Simulation summary

| Compound | Space group | System | Functional | Remark | Result |
|---|---|---|---|---|---|
| beta-gallium oxide | - | V_Ga-S_O associate, charge 0, spin 1/2, on the Ga site with 4 O at a mean 1.84 Å and the O site with 3 Ga at a mean 1.87 Å, about C1 symmetry, nucleus: S with 1 O at 1.60 Å and 1 Ga at 2.30 Å, part of the defect and with the most spin | r2SCAN on HSE06 geometries | a lower, rearranged state exists; the sign means little, as η is near 1 | ³³S quadrupolar coupling constant C_Q -35.0 MHz |
| m-hafnium oxide | - | S_O-Ca_Hf associate, charge +1, spin 1/2, on the O site with 3 Hf at a mean 2.08 Å, about C1 symmetry, nucleus: S with 1 O at 1.64 Å, 2 Hf at 2.50 to 2.60 Å and 1 Ca at 2.68 Å, part of the defect and with the most spin | PBEsol on HSE06 geometries | this charge is never the stable one; the sign means little, as η is near 1 | ³³S quadrupolar coupling constant C_Q -45.3 MHz |
| 4H-silicon carbide | - | vanadium atom occupying a Si lattice site complexed with a S atom occupying a C lattice site, 4H polytype, charge +2, spin 1/2, on the quasi-cubic site of C and the quasi-cubic site of Si, about Cs symmetry, nucleus: S with 3 Si at 2.19 to 2.20 Å and 1 V at 2.38 Å, part of the defect, 2.38 Å from the atom with the most spin | HSE06 | - | ³³S quadrupolar coupling constant C_Q 4.21 MHz; electric field gradient asymmetry parameter 0.09; ∫(ρ↑ − ρ↓) dV over the atom's Voronoi cell 0.001 electrons; l = 0 projected spin population in the atom's PAW sphere -0.002 electrons; atomic p spin population ρ_p (PAW sphere) -0.009 electrons; integrated d spin density inside the atomic PAW sphere 0.004 electrons |
| alpha-quartz germanium dioxide | - | S_O center, charge +1, spin 1/2, about C1 symmetry, nucleus: S with 2 Ge at 2.26 to 2.28 Å, part of the defect and with the most spin | PBEsol on HSE06 geometries | a lower, rearranged state exists | ³³S quadrupolar coupling constant C_Q -19.0 MHz; ∫(ρ↑ − ρ↓) dV over the atom's Voronoi cell 0.698 electrons |
| cubic diamond (carbon) | - | S_C center, charge -1, spin 1/2, about C2v symmetry, nucleus: S with 4 C at 1.71 to 1.80 Å, part of the defect and with the most spin | DD-PBE0 on HSE06 geometries | probably depends on the cell's size | ³³S quadrupolar coupling constant C_Q 13.1 MHz; ∫(ρ↑ − ρ↓) dV over the atom's Voronoi cell 0.256 electrons |
| α-quartz silica | - | S_O-P_Si associate, charge 0, spin 1/2, about C1 symmetry, nucleus: S with 1 Si at 2.06 Å and 1 P at 2.23 Å, part of the defect, 2.23 Å from the atom with the most spin | PBEsol on HSE06 geometries | this charge is never the stable one | ³³S quadrupolar coupling constant C_Q 23.3 MHz; ∫(ρ↑ − ρ↓) dV over the atom's Voronoi cell 0.335 electrons |
| wurtzite GaN | P63mc | S on N's site next to a vacancy of Ga, charge -1, spin 1/2, about C1 symmetry, nucleus: S with 3 Ga at 2.24 to 2.27 Å, part of the defect, 3.08 Å from the atom with the most spin | HSE06 | - | ³³S quadrupolar coupling constant C_Q 6.26 MHz; electric field gradient asymmetry parameter 0.13; ∫(ρ↑ − ρ↓) dV over the atom's Voronoi cell 0.024 electrons; l = 0 projected spin population in the atom's PAW sphere 0.003 electrons; atomic p spin population ρ_p (PAW sphere) 0.015 electrons; integrated d spin density inside the atomic PAW sphere 0.001 electrons |
| wurtzite AlN | P63mc | S on N's site next to a vacancy of N, charge +1, spin 1/2, about C1 symmetry, nucleus: S with 4 Al at 2.21 to 2.27 Å, part of the defect, 2.27 Å from the atom with the most spin | r2SCAN on HSE06 geometries | - | ³³S quadrupolar coupling constant C_Q -3.63 MHz; ∫(ρ↑ − ρ↓) dV over the atom's Voronoi cell 0.005 electrons |
| zinc-blende gallium phosphide | - | S_P-O_P associate, charge +1, spin 1/2, about Cs symmetry, nucleus: S with 4 Ga at 2.42 to 2.46 Å, part of the defect, 2.46 Å from the atom with the most spin | DD-PBE0 on HSE06 geometries | this charge is never the stable one | ³³S quadrupolar coupling constant C_Q 2.02 MHz; ∫(ρ↑ − ρ↓) dV over the atom's Voronoi cell 0.057 electrons |